ZnSiN2 in R-3m (ε_biax = -1.6% in the (0001) plane) was studied in PBEsol, where its (0001) out-of-plane strain equals 0.638 %. Within PBEsol, AlB2-type HfB2 in P6/mmm (at 2.5 gigapascals) (remark: without LO-TO splitting) is found to have a top zone-centre optical mode of 830 cm⁻¹.